First-principles data

With r2SCAN, we obtain for an O atom (bonded to 3 Ga; 3.41 Å from the defect) at interstitial H (charge -1; as a hydroxyl; nearest metals Ga at 2.6 Å, In at 2.7 Å, Ga at 2.8 Å, Ga at 3.1 Å and Ga at 3.2 Å) in non-crystalline In-Ga oxide of metal composition In:Ga = 1:5 (remark: not checked against measurements; a learned potential made the glass; metals trap two of the electrons, and in HSE06 such forms are almost never as stable as charge +1; includes a lasting rearrangement of the glass; without the cell's charged background, about 0.2 eV higher per unit of positive charge; with the core hole its sign may differ) an initial-state oxygen 1s core-electron binding energy minus its mean value in the film without defects of 0.26 eV and an initial-state oxygen 1s core-electron binding energy minus that of the same atom without the defect of -0.08 eV. Calculations on an O atom (bonded to 1 In, 1 Ga and 1 Zn; to 1 In, 1 Ga and 2 Zn without the defect; 3.30 Å from the defect) at an O vacancy with one H 2.4 Å away (charge -1; as H on metal; the missing O was bonded to 1 In, 1 Ga and 2 Zn; the metals nearest to the vacant site are In at 1.7 Å, In at 1.9 Å, Ga at 2.5 Å, In at 2.5 Å and In at 3.4 Å) in amorphous multicomponent oxide with In, Ga and Zn cations in a mole ratio of 3:2:1 with r2SCAN (remark: not checked against measurements; a learned potential made the glass; it may ionize in a larger cell; metals trap two of the electrons, and in HSE06 such forms are almost never as stable as charge +1; without the cell's charged background, about 0.2 eV higher per unit of positive charge; with the core hole its sign may differ) yield an initial-state oxygen 1s core-electron binding energy minus its mean value in the film without defects of 0.12 eV and an initial-state oxygen 1s core-electron binding energy minus that of the same atom without the defect of -0.42 eV. With r2SCAN, we obtain for an O atom (bonded to 1 In and 2 Ga; 3.79 Å from the defect) at an O vacancy holding one H (charge -1; as H on metal; the missing O was bonded to 1 In and 3 Ga; nearest metals Ga at 1.8 Å, Ga at 2.0 Å, In at 2.5 Å, Ga at 2.5 Å and Ga at 3.1 Å) in amorphous multicomponent oxide with In, Ga and Zn cations in a mole ratio of 1:4:1 (remark: not checked against measurements; a learned potential made the glass; metals trap two of the electrons, and in HSE06 such forms are almost never as stable as charge +1; without the cell's charged background, about 0.2 eV higher per unit of positive charge; with the core hole its sign may differ) an initial-state oxygen 1s core-electron binding energy minus its mean value in the film without defects of -0.41 eV and an initial-state oxygen 1s core-electron binding energy minus that of the same atom without the defect of 0.21 eV. With r2SCAN, we obtain for an O atom (bonded to 3 Ga; 3.07 Å from the defect) at interstitial H (charge +1; as a hydroxyl; nearest metals Ga at 2.4 Å, Ga at 2.4 Å, Ga at 2.6 Å, Zn at 2.7 Å and Zn at 3.1 Å) in non-crystalline Ga-Zn oxide of metal composition Ga:Zn = 5:1 (remark: not checked against measurements; a learned potential made the glass; without the cell's charged background, about 0.2 eV higher per unit of positive charge; with the core hole its sign may differ) an initial-state oxygen 1s core-electron binding energy minus its mean value in the film without defects of 0.58 eV and an initial-state oxygen 1s core-electron binding energy minus that of the same atom without the defect of -0.20 eV. With r2SCAN, we obtain for an O atom (bonded to 1 In and 2 Ga; 3.93 Å from the defect) at interstitial H (charge -1; as H on metal; nearest metals Ga at 1.6 Å, Ga at 2.3 Å, Ga at 2.5 Å, Ga at 2.7 Å and Ga at 3.0 Å) in amorphous In-Ga-Zn oxide (In:Ga:Zn = 2:3:1) (remark: not checked against measurements; a learned potential made the glass; usually not the lowest form at this charge; without the cell's charged background, about 0.2 eV higher per unit of positive charge; with the core hole its sign may differ) an initial-state oxygen 1s core-electron binding energy minus its mean value in the film without defects of -0.54 eV and an initial-state oxygen 1s core-electron binding energy minus that of the same atom without the defect of -0.02 eV. Calculations on an O atom (bonded to 3 Ga and 1 Zn; 3.79 Å from the defect) at interstitial H (charge +1; as a hydroxyl; nearest metals Ga at 2.3 Å, Zn at 2.4 Å, Zn at 2.5 Å, Ga at 2.7 Å and Ga at 2.8 Å) in amorphous Ga-Zn oxide (Ga:Zn = 1:1) with r2SCAN (remark: not checked against measurements; a learned potential made the glass; without the cell's charged background, about 0.2 eV higher per unit of positive charge; with the core hole its sign may differ) yield an initial-state oxygen 1s core-electron binding energy minus its mean value in the film without defects of 0.46 eV and an initial-state oxygen 1s core-electron binding energy minus that of the same atom without the defect of 0.13 eV.